Mo₂Ta₃ (I4/mmm) | r2SCAN meta-GGA | Vzz(Mo) 0.41 ×10²¹ V/m² | ηQ(Mo) 0.00 | absolute value of eQV_zz/h at the molybdenum nucleus 0.218 MHz | highest ν_NQR(Mo) 0.065 MHz
Ir₃Ca₂As₄ (Fmmm) | r2SCAN meta-GGA | Vzz(Ca) 1.16 ×10²¹ V/m² | ηQ(Ca) 0.14 | absolute value of eQV_zz/h at the calcium nucleus 1.15 MHz | highest ν_NQR(Ca) 0.246 MHz | Vzz(As) -13.7 ×10²¹ V/m² | ηQ(As) 0.14